When one He atom in glassy Sc$_{2}$O$_{3}$ is calculated with PBE0-D3(BJ) on r²SCAN+rVV10 geometries (remark: not checked against measurements; a learned potential made the glass), the ΔE$_{sol}$ (free gas → lowest-energy site, negative if exothermic, median over 5 cells) is 0.48 eV.